Simulation summary

1. BCMg4 [P3m1]: rSCAN (remark: doubtful: it includes the strain energy of another functional's geometry) Mg2B–Mg2C mixing energy (P-3m1 endmembers as reference) -171.7 meV/atom